Calculated properties

1. 33R-SiC in R3m: a calculation of effective masses (r2SCAN on HSE06's structure, without spin-orbit coupling) energy of the lowest opposite-spin conduction state above the conduction band minimum 0.00 eV, energy of the next band above the CBM at the same k-point, relative to the CBM 0.50 eV, smallest energy separation to the next band among states near the valence band maximum 0.00 eV, hole effective mass in the lightest direction 1.14 m_0, largest principal effective mass of holes 5.03 m_0, magnitude of the exchange splitting of the valence band edge 0.00 eV [experiment: SiC (6H, P63mc): hole mass 1 m_e (p-type, Hall measurements)]